Computed values

tetragonal YSbSe (P4/nmm) / DFT (r2SCAN) / formation energy -1.53 eV atom⁻¹
CrSi2-type TaGe2, element: Ta / r2SCAN+rVV10 / electric field gradient V_zz at the Ta site 5.03 10²¹ V/m² / η_Q(Ta) 0.55 / ¹⁸¹Ta quadrupole coupling constant 385.86 MHz / highest nuclear quadrupole resonance (NQR) frequency of ¹⁸¹Ta 80.07 MHz
tetragonal YbClF (P4/nmm) / DFT (r2SCAN) / calculated density 7.34 g/cm3 / formation energy with respect to competing phases -45 meV atom⁻¹ / atomisation energy per atom 4.78 eV atom⁻¹
K2NiP2 (Cmcm) / DFT (r2SCAN) (remark: without LO-TO splitting) / top zone-centre optical mode 503 cm⁻¹